formula	symmetry	case	functional	remark	result
TiRe	Pm-3m	-	hybrid DFT (HSE06)	not checked against measurements	ρ₀λ figure of merit in the constant-mean-free-path approximation 6.28 ×10⁻¹⁶ Ω m²
vapor-phase abstraction reaction of SiHCl3 with oxygen atoms producing SiCl3 and OH	-	-	ωB97X-D3(BJ)	-	triplet-path activation entropy from the free reactants (298 K, 1 bar) -100.5 J/(mol K); zero-point component of ΔH‡ for the S = 1 pathway vs. separated reactants -10.6 kJ mol⁻¹
amorphous In-Ga-Zn-O (In:Ga:Zn = 5:1:6)	-	Zn atom (neighbours O at 1.87, 1.91, 1.94 and 2.07 Å; H at 1.76 Å; nearest metal Zn at 2.79 Å; 1.76 Å from the defect) at interstitial H (charge 0; as H on metal; nearest metals Zn at 1.6 Å, Zn at 1.8 Å, Zn at 2.4 Å, Zn at 3.2 Å and Zn at 3.3 Å)	HSE06 on r²SCAN geometries	a learned potential made the glass; the structure isn't a minimum in HSE06; the isotropic part lacks core polarization; this form is never the stable one in HSE06	isotropic HFCC of ⁶⁷Zn -73.0 MHz; principal value of A(⁶⁷Zn) with the smallest magnitude -48.3 MHz; intermediate-magnitude ⁶⁷Zn A-tensor principal component -72.5 MHz; principal ⁶⁷Zn hyperfine coupling constant of largest magnitude -98.2 MHz
unsupported (100) nanosheet comprising 6 cationic layers of orthorhombic Pca21-HfO2	-	bulk P along [001], 1 surface oxygen per face per 25 Å² cell replaced, each by 2 fluorine atoms	one-shot HSE06 on r²SCAN+rVV10 orbitals and geometries	this method missed its lab check; the k-mesh can miss a band edge	ionization energy from the bulk VBM averaged over both surfaces 9.05 eV
ring opening of adsorbed cyclo[BBB] to adsorbed BBB on Rh(111)	-	-	rev-vdW-DF2	this method missed its lab check; the saddle has no imaginary mode on a rigid slab	activation energy (Ea) relative to the adsorbed reactant state 0.00 eV
cleavage of adsorbed SiHI into adsorbed SiH and one I adatom on the Si-terminated (021) face of TiSi2 in the C49 structure (lattice constants ordered a < c < b)	-	-	RPBE//rev-vdW-DF2	-	activation energy (Ea) relative to the adsorbed reactant state 0.46 eV
an O vacancy in amorphous InGaZnO4 of low density (5.24 g/cm³)	-	168-atom sample no. 6	r²SCAN + transition-state theory	a learned potential made the glass; not checked against measurements; corrected for the glass's own relaxation	common logarithm of the defect's diffusion coefficient in cm² s⁻¹, charge state +2, 100 °C -23.1; common logarithm of the defect's diffusion coefficient in cm² s⁻¹, charge state +2, 200 °C -18.6; common logarithm of the defect's diffusion coefficient in cm² s⁻¹, charge state +2, 300 °C -15.6; common logarithm of the defect's diffusion coefficient in cm² s⁻¹, charge state +2, 400 °C -13.4
the reaction CO* → C* + O* on Si-terminated TaSi2(10-12)	-	-	r²SCAN+rVV10//rev-vdW-DF2	the same calculation in rev-vdW-DF2 missed its lab check	activation energy (Ea) relative to the adsorbed reactant state 1.12 eV; ETS − E(gas-phase reactant) -0.38 eV
rutile TiO2	-	nitrogen substituting for oxygen	DFT (r2SCAN)	this charge state isn't settled	shortest N–O bond length, q = +5 1.40 Å; N off-site displacement, q = +5 1.73 Å; shortest N–O bond length, q = +4 1.35 Å; N off-site displacement, q = +4 1.35 Å
TiN(100) (clean surface)	-	bis(ethylbenzene)molybdenum adsorbed on a full inhibitor layer of butylphosphonic acid (bound by BuPO3H2 → PC4H10O3* + ½ H2; 5.6 per nm²), less one molecule per cell,, 1.78 nm² surface unit cell	transition-state theory on optB88-vdW//r²SCAN+rVV10	not checked against measurements; its electronic state is in doubt; with estimated vibrations	base-10 logarithm of the rate constant for desorption of the intact molecule in s⁻¹ at 150 °C 10.5; base-10 logarithm of the rate constant for desorption of the intact molecule in s⁻¹ at 250 °C 12.0; base-10 logarithm of the rate constant for desorption of the intact molecule in s⁻¹ at 350 °C 13.1
CH3F adsorbed on the (010) surface of NiSi with mixed Ni/Si termination (lattice parameters b < a < c)	-	-	detailed balance with unit sticking on optB88-vdW//rev-vdW-DF2	the same calculation in rev-vdW-DF2 missed its lab check on binding energies	desorption rate constant at 200 °C, log10(k/s⁻¹) 11.8; desorption rate constant at 300 °C, log10(k/s⁻¹) 12.1; desorption rate constant at 400 °C, log10(k/s⁻¹) 12.3
the aqueous conversion of [In(C4H4O5)(H2O)3]⁺ (octahedral, singlet, ligand bound by 1 alcohol OH and 2 carboxyl O, protonated at coordinated alcohol O) to [In(C4H4O5)(H2O)4]⁺ (pentagonal bipyramidal, singlet, ligand bound by 1 alcohol OH and 2 carboxyl O, protonated at coordinated alcohol O)	-	balanced by liquid water; ligand, in any protonation state: L-malate	PBE0-D3(BJ)/SMD//B3LYP-D4 with no outer waters	not checked against measurements	change in standard Gibbs free energy at 25 °C 15.9 kJ mol⁻¹
a (100) superlattice of rutile TiO2 and SiO2	-	1 and 3 cation planes in turn, stress-free, space group P2/m, the ideal rutile cell's axes	DFT-LDA	the same calculation in r2SCAN+rVV10 missed its lab check; undoped rutile TiO2 comes out much too soft	frequency of the a-polarised soft phonon 311 1/cm; frequency of the soft mode polarized along b 311 1/cm; soft-mode frequency along the c axis 107 1/cm; proportion of the ionic dielectric response along a arising from the soft phonon 0.17; relative weight of the soft mode in the phonon part of the permittivity (E ∥ b) 0.38; soft-mode share of the c-axis lattice permittivity 0.85
MgO	Fm-3m	recoiling Mg atom, bonded to 6 O, 184-atom cell at 0 K, kicked about 3° off [111], 52° from pointing at a bonded neighbour, on a line that passes 0.2 Å from the O atom 3.6 Å ahead, one trajectory after a recoil of 67.5 eV	PBEsol on r²SCAN geometries	not checked against measurements	total formation energy of the relaxed residual defects 9.31 eV
TaF5 adsorbed on bare cubic TaN(100), distorted	-	coverage 0.65 per nm², intact	rev-vdW-DF2	the same calculation in r2SCAN+rVV10 missed its lab check; distant slab atoms move, so it may depend on the cell's size; the thin slab distorts; counts from the monomer, though the vapour can be largely dimers; the surface is metastable, as it has a lower form	adsorption energy E_ads (negative = exothermic) -3.40 eV
rutile-type TiO2	-	(101) film strained 25% of the way to the lattice of WO2, space group P1, the ideal rutile cell's axes	DFT (PBEsol)	not checked against measurements; its symmetry isn't settled	unit cell parameter a 4.604 Å; b 4.667 Å; unit-cell dimension c 2.931 Å; formula-unit volume 31.49 Å³; maximum lattice angle deviation from 90° 0.8 °